H-covered Si0.5Ge0.5(100) surface (2×1, 1 H on each dimer atom), etch step (*Ge)(*Si)(*SiH)GeH + H2O(g) → (*Ge)(*Si)GeH(OH) + *SiH2 (H2O breaking the Ge-Si dimer bond), bond cleavage at the Ge initially bound to H (1.54 Å), Si (2.40 Å), Si (2.46 Å) and Ge (2.44 Å), the broken bond being 2.46 Å long, 1.22 nm² cell
functional: transition-state theory on HSE06-D3(BJ)//r2SCAN+rVV10
remark: r2SCAN+rVV10 missed its lab check on barriers; one random arrangement of the alloy
log10 of the rate of crossing the barrier in s⁻¹ (from the gas at 1 Torr, per free site, 25 °C): -19.4
log10 of the rate of crossing the barrier in s⁻¹ (from the gas at 1 Torr, per free site, 250 °C): -9.8
log10 of the rate of crossing the barrier in s⁻¹ (from the gas at 1 Torr, per free site, 600 °C): -4.5
log10 of the rate constant of crossing the barrier in s⁻¹ (from the adsorbed state, 25 °C): -13.3
log10 of the rate constant of crossing the barrier in s⁻¹ (from the adsorbed state, 250 °C): -2.5

an N dangling bond (backed by two Ga and one Al) with Se in place of the N near the interface of SiO2 on the polar faces of Al0.25Ga0.75N, 1.1 Å into the Al0.25Ga0.75N from interface 2, the N face, (000-1), of Al0.25Ga0.75N against SiO2
functional: HSE06
remark: one site in one model; one charge is only metastable; its depth differs with its charge; this method missed its lab check
transition level above valence band of Al0.25Ga0.75N (+2/+1): -0.04 eV

the reaction HfF4(g) + 3 SiCl4(g) + 6 H2(g) → HfSi(s) + 2 SiF2(g) + 12 HCl(g)
functional: optB88-vdW//rev-vdW-DF2
remark: this method missed its lab check, putting depositions too far uphill
electronic reaction energy: 12.45 eV
reaction free energy with each gas at 1 bar (200 °C): 9.16 eV
reaction free energy with each gas at 1 bar (300 °C): 8.49 eV
reaction free energy with each gas at 1 bar (400 °C): 7.82 eV

amorphous oxide of In and Zn in the atomic ratio 1:5, Zn atom (bonded to 4 O at 1.96 to 1.99 Å), no defects, quench #5
functional: r2SCAN with semicore states
remark: such values missed their lab check; a learned potential made the glass
quadrupole coupling C_Q of ⁶⁷Zn: 26.6 MHz

amorphous In-Ga-Zn-O (In:Ga:Zn = 1:3:6), O atom (bonded to 2 Ga and 1 Zn; 3.15 Å from the defect) at an O vacancy holding one H (charge -1; as H on metal; the missing O was bonded to 4 Zn; nearest metals Zn at 1.6 Å, Zn at 1.8 Å, Zn at 1.8 Å, Zn at 2.3 Å and Zn at 3.1 Å)
functional: HSE06 on r2SCAN geometries
remark: such values missed their lab check; a learned potential made the glass; metals trap two of the electrons, and in HSE06 such forms are almost never as stable as charge +1
quadrupole coupling C_Q of ¹⁷O: 6.17 MHz

α-Al2O3, nearest-neighbor C_Al–Ga_Al pair, charge 0, spin 1/2, about C1 symmetry, nucleus: O with 1 C at 1.39 Å and 3 Al at 1.96 to 2.17 Å, 1.39 Å from the atom with the most spin
functional: HSE06
remark: this charge is never the stable one
principal ¹⁷O hyperfine value (smallest in size): 0.94 MHz
principal ¹⁷O hyperfine value (middle in size): -1.97 MHz
principal ¹⁷O hyperfine value (largest in size): -41.5 MHz
core-polarization part of the isotropic ¹⁷O hyperfine coupling: 8.19 MHz

Pd2Si (space group P-62m), osmium hopping between interstitial positions
functional: PBEsol on r2SCAN geometries
remark: not checked against measurements
energy of the true interstitial above the lowest form, where it takes a host atom's site: 0.25 eV

a-Ga2O3, O atom (bonded to 3 Ga at 1.85 to 1.89 Å) (the lower in coupling of 2 such), no defects, quench #8
functional: r2SCAN with semicore states
remark: such values missed their lab check; a learned potential made the glass
quadrupole coupling C_Q of ¹⁷O: 6.28 MHz

wurtzite GaN, nearest-neighbor Ge_Ga–Vac_N pair, charge +1, spin 1/2, about C3v symmetry, nucleus: Ga with 4 N at 1.94 to 1.97 Å, 3.18 Å from the atom with the most spin, mean of 6 alike
functional: r2SCAN on HSE06 geometries
remark: the isotropic part lacks core polarization; in a test radical the isotropic part was over 25% off the all-electron value
isotropic ⁶⁹Ga hyperfine coupling a: -9.58 MHz
axial ⁶⁹Ga hyperfine coupling b (A∥ = a + 2b): -0.45 MHz

the aqueous oxidation of the Ge-Ge bond of GeH2(OH)-GeH3 (a cluster model of germanium) by ClO⁻, 3 further explicit waters, etchant at 1 mol/L, multistep oxidation
functional: r2SCAN-D4/SMD//B3LYP-D4
remark: this method missed its lab check; no saddle was found, so a constrained structure stands in for it; in ωB97M-V/SMD it lies below a neighboring minimum, so is no barrier from that side
Gibbs energy of the first transition state relative to the separated reactants (Ge-O forms, 25 °C): 29.5 kJ/mol

initially bare MgO(100), after replacing 2.8 O per nm² by S, reaction O(surface) + H2S(g) → S(surface) + H2O(g), 1.41 nm² cell
functional: RPBE//r2SCAN+rVV10
remark: not checked against measurements
mean reaction energy (from zero up to this coverage): 0.40 eV
mean reaction energy (from 0.7 per nm² up to this coverage): 0.45 eV

amorphous Ga-Zn oxide (Ga:Zn = 5:1), Ga atom (neighbours O at 1.81, 1.86, 1.94 and 2.18 Å; H at 1.68 Å; nearest metal Ga at 2.95 Å; 1.68 Å from the defect) at an O vacancy holding two H (charge +2; as one H on metal and a hydroxyl; the missing O was bonded to 3 Ga; nearest metals Ga at 1.9 Å, Ga at 2.0 Å, Ga at 2.1 Å, Zn at 3.0 Å and Ga at 3.1 Å)
functional: r2SCAN ΔSCF
remark: not checked against measurements; a learned potential made the glass; without the cell's charged background, about 0.2 eV higher per unit of positive charge
core-level Ga 2p binding-energy shift (relative to its element's mean in the defect-free film): 0.32 eV

H diffusion along the Σ7 (321)[-111] symmetric tilt grain boundary in bcc Mo
functional: RPBE
remark: the same calculation in r2SCAN missed its lab check
segregation energy from its most stable site in bulk Mo (negative if bound): -0.76 eV

Au_5/F-TiN(111) (full F layer on the next N sites), lowest-energy isomer identified, without surface reaction
functional: RPBE
remark: the same calculation in r2SCAN+rVV10 missed its lab check; a larger cell may hold a lower, longer shape; the program warned about an electronic state; a cluster changed between flat and heaped in this method; the heaped form may be barely stable, or a saddle; an idealized termination
energy per atom relative to the bulk metal: 1.00 eV
binding energy per atom against free atoms (positive if bound): 1.46 eV

gas-phase abstraction Ir(acac)3 + OH → Ir(CH3C(O)CHC(CH2)O)(acac)2 + H2O, acac: acetylacetonate
functional: PBE0-D3(BJ)//ωB97X-D3(BJ)
remark: the same calculation in ωB97M-V missed its lab check on activation energies
activation enthalpy at 298 K (from separated reactants, doublet path): -23.7 kJ/mol

amorphous oxide of In and Ga in the atomic ratio 1:2, In atom (bonded to 6 O; 2.97 Å from the defect) at an O vacancy holding one H (charge -1; as H on metal; the missing O was bonded to 3 Ga; nearest metals Ga at 2.0 Å, Ga at 2.0 Å, Ga at 2.6 Å, In at 3.2 Å and Ga at 3.3 Å)
functional: HSE06 on r2SCAN geometries
remark: such values missed their lab check, which had only other elements; a learned potential made the glass; metals trap two of the electrons, and in HSE06 such forms are almost never as stable as charge +1
quadrupole coupling C_Q of ¹¹⁵In: -369 MHz

Cu on the Si site at the (111) twin boundary in MnP-type NiSi, solute concentration at the boundary of 1 atom/1.14 nm²
functional: r2SCAN
remark: not checked against measurements; the cut leaves faces that lie above the crystal's plain ones
Rice-Wang change in the work of separation per solute atom (negative if embrittling) (solute left where the cleavage finds it): -0.14 eV
change in the work of separation per area (solute left where the cleavage finds it): -0.02 J/m²
free-surface segregation energy from a substitutional site in bulk NiSi (negative if bound) (solute left where the cleavage finds it): -0.06 eV

PCl3 on clean monoclinic HfO2(-111), molecularly adsorbed at 0.76 per nm²
functional: ωB97M-V//r2SCAN+rVV10
remark: not checked against measurements; at best metastable, as a reacted form is lower in r2SCAN+rVV10
adsorption energy (negative if bound): -1.12 eV

Si2H6 adsorbed on a Ru(0001) slab already carrying 3.1 Me-amd per nm², 1.59 nm² cell, Me-amd: N,N'-dimethylacetamidinate
functional: rev-vdW-DF2
remark: this method missed its lab check on clean surfaces; an adsorbed state may be short-lived; only a state on top of the layer, and a chemisorbed one may have been missed; it may split as it lands
adsorption energy (negative if bound): -0.34 eV

the first transition state in the aqueous cleavage of the Ti-O bond of Ti(OH)F2-OTi(OH)3 (a cluster model of TiO2) by HF, 3 further explicit waters, etchant at 1 mol/L, a path on which the metal first binds the new group; at this point: Ti-F forms and H transfer
functional: ωB97M-V/SMD//B3LYP-D4
Ti-O Wiberg bond order (bond to the leaving group): 0.52
intrinsic atomic orbital charge on the central Ti: 1.44 e
intrinsic atomic orbital charge on the leaving O: -0.65 e
Ti-F Wiberg bond order (forming bond): 0.15

4H-CSi (space group P6_3mc), complex of vanadium replacing silicon and a fluorine interstitial defect, 4H polytype, charge -2, spin 1, on the hexagonal site of Si, about Cs symmetry, nucleus: F with 2 Si at 1.86 Å and 1 V at 1.92 Å, part of the defect, 1.92 Å from the atom with the most spin
functional: r2SCAN on HSE06 geometries
net spin on the atom (in its Voronoi cell): 0.035 electrons

bilayer of a-Al2O3 on top of a-InGa3Zn2O8, O atom (bonded to 1 H at 0.97 Å, 1 Zn at 2.01 Å and 1 Sn at 2.02 Å; bonded to the added H and Sn; 1.5 Å into the amorphous InGa3Zn2O8 from the interface) at Sn on Ga's site with added H (charge +2; 0.6 Å into the amorphous InGa3Zn2O8 from the interface) in a stack
functional: HSE06 ΔSCF
remark: atoms' shifts narrowly missed their lab check; one small model of the interface; includes a wider rearrangement of the stack; an unsure alignment
core-level O 1s binding-energy shift (relative to the same atom without the defect): 1.51 eV

ZnTe (F-43m) with 6.25% of the Te atoms replaced by Br (1.1×10²¹ cm⁻³), neutral dopants in a periodic supercell, undoped r2SCAN+rVV10 lattice parameters
functional: r2SCAN
remark: not checked against measurements
change from spin-orbit coupling in the Fermi level's depth in the band (undoped host with as many electrons in rigid bands): -0.004 eV

shorted metal-ferroelectric-metal structure of Pca2_1 HfO2(001) with W(110) as top and bottom electrodes, 8 cation planes thick, bcc W strained to fit the film, abrupt single-domain model, polarization counted from cubic fluorite, with 1/2 O added for each outermost cation at its top interface, polarized toward the top interface, at the interface that the polarization points toward
functional: r2SCAN+rVV10
remark: not checked against measurements
distance from the film's outermost cations to the electrode's first plane: 2.68 Å
buckling of the electrode's first plane: 0.44 Å
Bader charge of the nearer half of the electrode: 3.44 e/nm²
mean Bader charge of the film's outermost O: -1.25 e
greatest height of the film's O beyond its outermost cations: 1.32 Å